Computed values

Formula & Symmetry & Method & Remark & Formation energy referenced to the R3m phases of Mg$_{3}$CdZn$_{2}$S$_{6}$ and Mg$_{3}$CdZn$_{2}$Te$_{6}$ [meV per atom] \\
\hline
Zn$_{2}$CdMg$_{3}$Te$_{3}$S$_{3}$ & Pm & TM & doubtful: it includes the strain energy of another functional's geometry & 38.67 \\